Simulation summary

* ordered In0.5Ga0.25Al0.25Sb0.375As0.625 (space group #6): DFT (LDA) average distance between As and its 4 nearest neighbours 2.550 Å, average distance between Sb and its 4 nearest neighbours 2.696 Å